{"formula": "3C-SiC", "sg": "F-43m", "case": "Fe on Si's site, net spin 3 μB at charge +1 and 4 μB at charge 0", "xc": "HISS", "configuration-coordinate difference ΔQ between the q = +1 and q = 0 equilibrium geometries [amu^½ Å]": 0.76, "maximum ionic displacement between the +1 and 0 charge states [Å]": 0.06}
{"formula": "tetragonal SrTiO3", "sg": "I4/mcm", "case": "vacancy of Sr, net spin 1 μB at charge -1 and 0 μB at charge -2", "xc": "HISS", "remark": "one charge is never the lowest (negative U); depends on the cell's size; may include a distortion of the host itself", "configuration-coordinate difference ΔQ between the q = -1 and q = -2 equilibrium geometries [amu^½ Å]": 3.98, "maximum ionic displacement between the -1 and -2 charge states [Å]": 0.25}
{"formula": "sapphire (Al2O3)", "case": "Tc at the Al position (Tc(Al)), total spin moment of 2 μB in the +2 charge state and 3 μB in the +1 charge state", "xc": "HISS", "configuration-coordinate difference ΔQ between the q = +2 and q = +1 equilibrium geometries [amu^½ Å]": 1.12, "maximum ionic displacement between the +2 and +1 charge states [Å]": 0.13}
{"formula": "h-BN", "sg": "P63/mmc", "case": "C on B's site, net spin 1 μB at charge 0 and 0 μB at charge -1", "xc": "r2SCAN meta-GGA", "configuration-coordinate difference ΔQ between the q = 0 and q = -1 equilibrium geometries [amu^½ Å]": 1.81, "maximum ionic displacement between the 0 and -1 charge states [Å]": 0.36}
{"formula": "rutile SnO2", "sg": "P42/mnm", "case": "N on O's site, net spin 2 μB at charge +1 and 1 μB at charge 0", "xc": "HSE06 hybrid DFT", "remark": "one charge is never the lowest (negative U)", "configuration-coordinate difference ΔQ between the q = +1 and q = 0 equilibrium geometries [amu^½ Å]": 3.00, "maximum ionic displacement between the +1 and 0 charge states [Å]": 0.19}
{"formula": "rhombohedral perovskite LaAlO3", "case": "Cr at the Al position (Cr(Al)), total spin moment of 2 μB in the +1 charge state and 3 μB in the 0 charge state", "xc": "DD-r2SCAN", "configuration-coordinate difference ΔQ between the q = +1 and q = 0 equilibrium geometries [amu^½ Å]": 1.57, "maximum ionic displacement between the +1 and 0 charge states [Å]": 0.09}
{"formula": "sphalerite-type CdTe", "case": "Pd at the Cd position (Pd(Cd)), total spin moment of 3 μB in the +1 charge state and 2 μB in the 0 charge state", "xc": "HSE06 hybrid DFT", "configuration-coordinate difference ΔQ between the q = +1 and q = 0 equilibrium geometries [amu^½ Å]": 4.97, "maximum ionic displacement between the +1 and 0 charge states [Å]": 0.18}
{"formula": "ZB GaAs", "case": "As vacancy defect neighboring interstitial H (Vac(As)–H(i)), total spin moment of 1 μB in the -1 charge state and 0 μB in the -2 charge state", "xc": "HISS", "remark": "one charge is never the lowest (negative U); the same atoms are lower as another defect", "configuration-coordinate difference ΔQ between the q = -1 and q = -2 equilibrium geometries [amu^½ Å]": 13.68, "maximum ionic displacement between the -1 and -2 charge states [Å]": 1.35}
{"formula": "HfZrO4", "sg": "Pc", "case": "vacancy of O next to interstitial H, on the O site with 2 Hf + 2 Zr neighbours at a mean 2.19 Å, net spin 0 μB at charge -1 and 1 μB at charge -2, in a metastable form at charge -2", "xc": "DD-r2SCAN", "configuration-coordinate difference ΔQ between the q = -1 and q = -2 equilibrium geometries [amu^½ Å]": 2.44, "maximum ionic displacement between the -1 and -2 charge states [Å]": 0.27}
{"formula": "bixbyite In2O3", "sg": "Ia-3", "case": "C at the O position neighboring interstitial H (C(O)–H(i)), total magnetic moment 0 μB for q = +3 and 1 μB for q = +2, metastable configuration at q = +3", "xc": "DD-r2SCAN", "remark": "it has rearranged away from the named sites; one charge is never the lowest (negative U)", "configuration-coordinate difference ΔQ between the q = +3 and q = +2 equilibrium geometries [amu^½ Å]": 3.95, "maximum ionic displacement between the +3 and +2 charge states [Å]": 0.37}
{"formula": "beta-Ga2O3", "sg": "C2/m", "case": "Li at the Ga position neighboring interstitial H (Li(Ga)–H(i)), Ga site surrounded by 4 O atoms averaging 1.84 Å away, m_tot(q = +1) = 2 μB, m_tot(q = 0) = 1 μB", "xc": "r2SCAN meta-GGA", "configuration-coordinate difference ΔQ between the q = +1 and q = 0 equilibrium geometries [amu^½ Å]": 2.09, "maximum ionic displacement between the +1 and 0 charge states [Å]": 0.23}
{"formula": "wurtzite GaN", "sg": "P63mc", "case": "Fe on Ga's site next to a vacancy of Ga, net spin 3 μB at charge +1 and 2 μB at charge 0", "xc": "HISS", "remark": "the spin is unsure; may be a broken-symmetry spin state", "configuration-coordinate difference ΔQ between the q = +1 and q = 0 equilibrium geometries [amu^½ Å]": 1.93, "maximum ionic displacement between the +1 and 0 charge states [Å]": 0.17}
{"formula": "ZrSiO4", "sg": "I41/amd", "case": "vacancy of Si, net spin 0 μB at charge -2 and 1 μB at charge -3, in a metastable form at charge -3", "xc": "DD-r2SCAN", "remark": "one charge is never the lowest (negative U)", "configuration-coordinate difference ΔQ between the q = -2 and q = -3 equilibrium geometries [amu^½ Å]": 2.38, "maximum ionic displacement between the -2 and -3 charge states [Å]": 0.16}
{"formula": "hexagonal La2O3", "sg": "P-3m1", "case": "C at the La position (C(La)), total magnetic moment 0 μB for q = -1 and 1 μB for q = -2, metastable configuration at q = -1", "xc": "HISS", "remark": "it has rearranged away from the named sites; one charge is never the lowest (negative U); the same atoms are lower as another defect", "configuration-coordinate difference ΔQ between the q = -1 and q = -2 equilibrium geometries [amu^½ Å]": 3.23, "maximum ionic displacement between the -1 and -2 charge states [Å]": 0.28}
{"formula": "O vacancy near an interface of the Hf0.5Zr0.5O2/SiO2/Si(001) stack", "case": "0.6 Å into the amorphous SiO2 from interface 2, the first interface of SiO2 with Hf0.5Zr0.5O2, at a site bonded to 2 Si", "xc": "HSE06 hybrid DFT", "remark": "one site in one model; one charge is only metastable; the carrier is trapped on other atoms nearby; not converged with the cell's size; this method missed its lab check; includes rebonding", "configuration-coordinate difference ΔQ between the +1 and 0 charge states [amu^½ Å]": 18.6}
{"formula": "periclase (MgO)", "case": "Hf at the Mg position (Hf(Mg)), total spin moment of 0 μB in the +2 charge state and 1 μB in the +1 charge state", "xc": "HISS", "configuration-coordinate difference ΔQ between the q = +2 and q = +1 equilibrium geometries [amu^½ Å]": 1.13, "maximum ionic displacement between the +2 and +1 charge states [Å]": 0.11}
{"formula": "O vacancy near an interface of the ZrO2/SiO2/Si(001) stack", "case": "1.7 Å into amorphous SiO2 from interface 3 (second SiO2/ZrO2 interface), site bonded to 2 Si", "xc": "HSE06 hybrid DFT", "remark": "one site in one model; one charge is only metastable; includes a wider rearrangement of the stack; not converged with the cell's size; this method missed its lab check; includes rebonding", "configuration-coordinate difference ΔQ between the +2 and +1 charge states [amu^½ Å]": 22.3}
{"formula": "V_P near the interface of an Al2O3 layer on the In-terminated InP(001) surface", "case": "8.0 Å deep in InP, measured from interface 1 (upper cation-terminated (001) face of InP against Al2O3), 4 In neighbours", "xc": "HSE06 hybrid DFT", "remark": "one site in one model; this method missed its lab check; includes rebonding", "configuration-coordinate difference ΔQ between the +1 and -1 charge states [amu^½ Å]": 16.2}
{"formula": "monoclinic HfO2", "sg": "P21/c", "case": "Lu on Hf's site next to Lu on Hf's site, net spin 1 μB at charge -1 and 0 μB at charge -2, in a metastable form at charge -1", "xc": "r2SCAN meta-GGA", "remark": "one charge is never the lowest (negative U); the pair isn't bound at some charges", "configuration-coordinate difference ΔQ between the q = -1 and q = -2 equilibrium geometries [amu^½ Å]": 0.72, "maximum ionic displacement between the -1 and -2 charge states [Å]": 0.03}
{"formula": "interstitial O in the HfSiO4/Si(001) interface region", "case": "7.1 Å into the amorphous HfSiO4 from interface 2, the lower (001) face of Si against HfSiO4, bonded to 1 Hf + 1 O at charge 0, bonded to 1 Hf + 1 Si at charge -2", "xc": "HSE06 hybrid DFT", "remark": "one site in one model; one charge is only metastable; this method missed its lab check; includes rebonding", "configuration-coordinate difference ΔQ between the 0 and -2 charge states [amu^½ Å]": 18.2}
{"formula": "interstitial O near the a-HfO2/a-InGa3Zn2O8 interface", "case": "in a-InGa3Zn2O8 1.0 Å from interface 2, nearest neighbours 1 Hf + 1 In + 2 O when q = +2, 2 Hf + 1 In when q = -2", "xc": "HSE06 hybrid DFT", "remark": "one site in one model; the glass itself may hold the carrier; not converged with the cell's size; this method missed its lab check; includes rebonding", "configuration-coordinate difference ΔQ between the +2 and +1 charge states [amu^½ Å]": 13.4}
{"formula": "a Ga vacancy near the interface of HfO2 on GaAs(110)", "case": "3.3 Å into the GaAs from interface 2, the lower (110) face of GaAs against HfO2, at a site bonded to 4 As", "xc": "HSE06 hybrid DFT", "remark": "one site in one model; the defect moves or rebonds away from this site; not converged with the cell's size; this method missed its lab check; includes rebonding", "configuration-coordinate difference ΔQ between the +3 and +1 charge states [amu^½ Å]": 28.9}
{"formula": "zircon-type HfSiO4", "case": "Fe at the Hf position (Fe(Hf)), total magnetic moment 7 μB for q = +1 and 6 μB for q = 0, metastable configuration at q = 0", "xc": "HISS", "configuration-coordinate difference ΔQ between the q = +1 and q = 0 equilibrium geometries [amu^½ Å]": 3.44, "maximum ionic displacement between the +1 and 0 charge states [Å]": 0.28}
{"formula": "diamond cubic Si", "sg": "Fd-3m", "case": "Pt on Si's site next to interstitial F, net spin 0 μB at charge +1 and 1 μB at charge 0, in a metastable form at charge +1", "xc": "HISS", "configuration-coordinate difference ΔQ between the q = +1 and q = 0 equilibrium geometries [amu^½ Å]": 1.60, "maximum ionic displacement between the +1 and 0 charge states [Å]": 0.10}
{"formula": "2H-WSe2", "sg": "P63/mmc", "case": "vacancy of Se, net spin 0 μB at charge 0 and 1 μB at charge -1", "xc": "DD-r2SCAN", "configuration-coordinate difference ΔQ between the q = 0 and q = -1 equilibrium geometries [amu^½ Å]": 2.24, "maximum ionic displacement between the 0 and -1 charge states [Å]": 0.09}
{"formula": "Si2N2O", "sg": "Cmc2_1", "case": "Bi at the Si position (Bi(Si)), total spin moment of 0 μB in the +1 charge state and 1 μB in the 0 charge state", "xc": "HISS", "configuration-coordinate difference ΔQ between the q = +1 and q = 0 equilibrium geometries [amu^½ Å]": 4.20, "maximum ionic displacement between the +1 and 0 charge states [Å]": 0.43}
{"formula": "As vacancy near the interface of pseudomorphic In0.5Al0.5As on In0.5Ga0.5As(001)", "case": "0.7 Å into the In0.5Ga0.5As from interface 1, at a site bonded to 1 Al + 1 Ga + 2 In", "xc": "HSE06 hybrid DFT", "remark": "one site in one model; one charge is only metastable; the defect moves or rebonds away from this site; not converged with the cell's size; this method missed its lab check; includes rebonding", "configuration-coordinate difference ΔQ between the -1 and -3 charge states [amu^½ Å]": 12.5}
{"formula": "interstitial H near the amorphous SiO2/β-Ga2O3(-201) interface", "case": "site in a-SiO2 at 1.6 Å from interface no. 2, bound to 1 O in the +1 state and to 1 Ga in the -1 state", "xc": "HSE06 hybrid DFT", "remark": "one site in one model; its depth differs with its charge; this method missed its lab check; includes rebonding", "configuration-coordinate difference ΔQ between the +1 and -1 charge states [amu^½ Å]": 7.9}
{"formula": "O interstitial near the Al2O3/Al0.25Ga0.75N(0001) interface", "case": "4.8 Å into the Al0.25Ga0.75N from interface 1, the Ga face, (0001), of Al0.25Ga0.75N against Al2O3, bonded to 2 Al + 2 Ga at charge +2, bonded to 3 Al at charge -2", "xc": "HSE06 hybrid DFT", "remark": "one site in one model; includes a wider rearrangement of the stack; the defect moves or rebonds away from this site; this method missed its lab check; includes rebonding", "configuration-coordinate difference ΔQ between the +2 and 0 charge states [amu^½ Å]": 36.1}
{"formula": "In vacancy near the interface of HfO2 on In-terminated InAs(001)", "case": "0.2 Å deep in InAs from its bottom cation-terminated (001) interface with HfO2 (interface 2), site with 2 As and 3 O nearest neighbors", "xc": "HSE06 hybrid DFT", "remark": "one site in one model; one charge is only metastable; includes a wider rearrangement of the stack; the defect moves or rebonds away from this site; not converged with the cell's size; this method missed its lab check; includes rebonding", "configuration-coordinate difference ΔQ between the +1 and -1 charge states [amu^½ Å]": 64.7}
{"formula": "interstitially incorporated H close to where an amorphous HfO2 film meets a single layer of WSe2", "case": "site in a-HfO2 at 4.0 Å from interface no. 1, bound to 1 O in the +1 state and to 2 Hf in the -1 state", "xc": "HSE06+D3(BJ)", "remark": "one site in one model; this method missed its lab check; includes rebonding", "configuration-coordinate difference ΔQ between the +1 and -1 charge states [amu^½ Å]": 8.2}
{"formula": "InGaZnO4", "sg": "P2/m", "case": "Si at the Ga position neighboring an In vacancy defect (Si(Ga)–Vac(In)), ordered cations, on the In site with 6 O neighbours (mean 2.19 Å), spin 1 μB at q = +1 and 2 μB at q = 0, metastable configuration at q = +1 and 0", "xc": "HISS", "remark": "the same atoms are lower as another defect; may be a broken-symmetry spin state; one charge is never the lowest (negative U)", "configuration-coordinate difference ΔQ between the q = +1 and q = 0 equilibrium geometries [amu^½ Å]": 3.52, "maximum ionic displacement between the +1 and 0 charge states [Å]": 0.21}